Calculated properties

crystal  case  theory  remark  E(+1/0) − EV in terms of the 4H-SiC valence band edge [eV]  +1/0 transition level below the CBM of 4H-SiC [eV]  (+1/0) charge transition level above the a-SiO₂ VBM [eV]  EC − Et (+1/0, a-SiO₂) [eV]
interstitial H atom close to the interface between SiO₂ and 4H-SiC(1-100)  2.9 Å into the 4H-SiC from interface 1, bonded to 1 C + 1 Si at charge +1, bonded to 3 Si at charge -1  HSE06  one site in one model; a metastable level; this method missed its lab check  2.47  0.66  4.63  2.85